Q: What does r2SCAN on HSE06 geometries give for As on Si's site next to interstitial N in diamond cubic Si (Fd-3m) (charge +1, spin 1/2, about C1 symmetry, nucleus: Si with 1 N at 1.74 Å, 2 Si at 2.33 to 2.46 Å and 1 As at 2.40 Å, 2.98 Å from the atom with the most spin) (remark: this charge is never the stable one; the isotropic part lacks core polarization)?
A: The isotropic hyperfine constant a(²⁹Si) is -82.9 MHz and the b(²⁹Si) (A∥ = a + 2b) is -1.09 MHz.

Task: estimate the PBEsol on HSE06 geometries result for the O–vacancy complex (OC–VC) in 4H-silicon carbide (4H polytype, charge -1, spin 1/2, on the hexagonal site of C and the quasi-cubic site of C, about Cs symmetry, nucleus: Si with 4 C at 1.88 to 1.92 Å, 4.15 Å from the atom with the most spin) (remark: the isotropic part lacks core polarization).
Answer: isotropic hyperfine constant a(²⁹Si) -26.0 MHz and b(²⁹Si) (A∥ = a + 2b) -0.15 MHz

Q: What does r2SCAN on HSE06 geometries give for Pt replacing Si (PtSi) in β-silicon nitride (P6₃/m) (charge +1, spin 1/2, about Cs symmetry, nucleus: Si with 4 N at 1.71 to 1.74 Å, 3.15 Å from the atom with the most spin) (remark: the isotropic part lacks core polarization)?
A: The isotropic hyperfine constant a(²⁹Si) is -7.41 MHz and the b(²⁹Si) (A∥ = a + 2b) is -1.52 MHz.